DFT results

Compound  Case  Functional  Mixing energy relative to isostructural Sn<sub>2</sub>SSe<sub>3</sub> and Ge<sub>2</sub>SSe<sub>3</sub> sheets [meV/atom]
ordered Sn<sub>0.25</sub>Ge<sub>0.75</sub>S<sub>0.5</sub>Se<sub>1.5</sub>  two-dimensional structure  DFT-PBEsol  13.33